First-principles data

crystal & symmetry & functional & result \\
\hline
Co9YZr2 & R3m & r2SCAN & nearest-neighbour Co–Co distance 2.37 Å; d_NN(Zr–Co) 2.78 Å; d_NN(Y–Co) 2.83 Å \\
Ge3LaMn5 & Cmcm & r2SCAN & d_NN(Mn–Ge) 2.48 Å; nearest-neighbour Mn–Mn distance 2.59 Å; d_NN(La–Ge) 3.16 Å \\
Ti3Pd4Cu2 & C2/c & r2SCAN & nearest-neighbour Cu–Cu distance 2.55 Å; d_NN(Pd–Cu) 2.60 Å; d_NN(Ti–Cu) 2.60 Å; d_NN(Ti–Pd) 2.61 Å \\
FeAuBr4 & P-42c & r2SCAN+U+rVV10 & d_NN(Fe–Br) 2.37 Å; d_NN(Au–Br) 2.62 Å \\